Simulation summary

In at a Σ = 13 (510)[001] symmetric tilt GB in body-centred cubic Mo, 0.76 nm² per solute atom by RPBE (remark: only its sign in r2SCAN was checked against measurements) -> free-surface minus interface segregation energy per solute atom (Rice-Wang, negative = embrittling), with the most stable site on either fracture surface -1.46 eV
the aqueous reaction HOCl + H15FOSi10 (SMILES O[Si]1(F)[SiH]2[SiH2][SiH]3[SiH2][SiH]([SiH2]2)[SiH2][SiH]1[SiH2]3) → HCl + H15FO2Si10 (SMILES O[Si]1(F)O[SiH]2[SiH2][SiH]3[SiH2][SiH]([SiH2]2)[SiH2][SiH]1[SiH2]3), undissociated molecules at 1 mol/L in pure water, no explicit solvent by ωB97M-V/C-PCM//B3LYP-D4 (remark: checked against only a few measurements) -> ΔG of reaction (25 °C) -437.0 kJ/mol
otherwise hydrogen-covered silicon (001)-(2×1) surface, reaction SiH3Cl(g) → SiH2Cl* + H* (dissociative adsorption) at neighbouring atoms of two dimers in one row (bare Si and bare Si), cell cross-section 2.36 nm² parallel to the surface by rev-vdW-DF2//r2SCAN+rVV10 (remark: not checked against measurements) -> ΔE_ads before reaction (negative if bound) -0.41 eV, reaction energy from separated reactants to product -2.51 eV
(111) face of bare platinum, ordered monolayer of the thiol C10H5F17S (R-SH → RS* + ½ H2, R = 1H,1H,2H,2H-perfluorodecyl), grafting density 3 molecules/nm², 1 per simulation cell by rev-vdW-DF2 (remark: not checked against measurements) -> per-molecule reaction energy ΔE_r (from the uncoated surface and gaseous reactant, ΔE_r < 0 favorable) -2.16 eV, reaction energy per unit area relative to the uncoated surface and gas-phase molecules (negative = favorable) -6.5 eV/nm², WF of the uncoated surface 5.98 eV
amorphous Ga₂O₃, O atom (neighbours Ga at 1.89 Å (which has 4 O), Ga at 1.91 Å (4 O), Ga at 2.01 Å (5 O); 1.68 Å from the defect) at an O vacancy (charge +2; the missing O was bonded to 3 Ga; nearest metals Ga at 1.6 Å, Ga at 2.0 Å, Ga at 2.1 Å, Ga at 3.6 Å and Ga at 3.6 Å) by r²SCAN (remark: not checked against measurements; a learned potential made the glass; includes a lasting rearrangement of the glass; without the cell's charged background, about 0.2 eV higher per unit of positive charge; with the core hole its sign may differ) -> initial-state O 1s core-level binding energy shift relative to the O average in the defect-free film 0.22 eV, initial-state O 1s core-level shift (CLS) from the same atom's binding energy in the pristine structure 0.78 eV
H-covered AlN(000-1), reaction GaCl(g) + H* → GaHCl* (insertion in a surface bond) at a surface N atom, H on three top atoms in four, 1.00 nm² cell by HSE06-D3(BJ)//r2SCAN+rVV10 (remark: not checked against measurements) -> forward barrier from the adsorbed state 1.86 eV, TS energy relative to isolated reactants 0.26 eV, activation energy of the backward reaction 1.31 eV
gas-phase reaction Sn(CH₃)₄ + HCl → Sn(CH₃)₃Cl + CH₄ by PBE0-D3(BJ)//ωB97X-D3(BJ) (remark: the same calculation in ωB97M-V missed its lab check on activation energies) -> enthalpy of activation at 298 K (singlet pathway, from separated reactants) 70.6 kJ/mol
metal-ferroelectric-metal stack of (111)-oriented Pca2_1 Hf₀.₅Zr₀.₅O₂ and Pt(111) electrodes at zero bias, 6 cation planes thick, ordered alloy, fcc Pt strained to fit the film, abrupt single-domain model, polarization counted from cubic fluorite, with W in place of all the outermost cations and 1 O added for each outermost cation at its top interface, polarized away from the top interface by PBEsol on r2SCAN+rVV10 geometries (remark: not checked against measurements; an electrode reconstructed; sensitive to spin; the film became distorted at an interface; an electrode reconstructed in the reference capacitor) -> top-contact Schottky barrier for electrons minus that of the stoichiometric contact -0.13 eV
tetragonal PbTiO₃ (P4mm), Mn at an interstitial site (Mnᵢ) by DD-RSH-CAM (remark: a lower state may be missing; a further charge may be stable; this method missed its lab check) -> lowest charge state that is stable 0.00 e
free-standing GeO₂(001) thin film (rutile, P42/mnm, 10 cation layers), 2×2 lateral supercell (A = 78 Å²), top and bottom surfaces each carrying 4 HF by r2SCAN+rVV10 (remark: not checked against measurements) -> distance between cation planes 1 and 2, counting inward from the surface (average of top and bottom faces) 1.294 Å, distance between cation planes 2 and 3, counting inward from the surface (average of top and bottom faces) 1.510 Å, distance between cation planes 3 and 4, counting inward from the surface (average of top and bottom faces) 1.398 Å, distance between cation planes 4 and 5, counting inward from the surface (average of top and bottom faces) 1.463 Å, distance between cation planes 5 and 6, counting inward from the surface (average of top and bottom faces) 1.416 Å
wurtzite Al0.75Sc0.25N with O on 6.25% of the anion sites and compensating vacancies on 2.08% of the cation sites, (0001) film at +2% biaxial strain, one quasi-random Al35Sc12N45O3 cell, uniform polarization reversal through the layered hexagonal structure by PBEsol -> spontaneous polarisation along c, taken as half the switched charge 98.8 μC/cm2
gas-phase reaction CuF → Cu + F by CCSD(T)//PBE0-D3(BJ) (remark: a large T1 diagnostic; the program warned about an electronic state) -> bond dissociation energy at 298 K (as an enthalpy) 408.7 kJ/mol